Computed values

| formula | space group | functional | ρ [g cm⁻³] | decomposition energy (negative if stable) [meV atom⁻¹] | cohesive energy [eV per atom] | DOS(E$_{F}$) [per eV per atom] |
|---|---|---|---|---|---|---|
| intermetallic LuHfCu$_{3}$Al | P6$_{3}$mc | r²SCAN | 9.97 | 75 | 4.61 | 0.72 |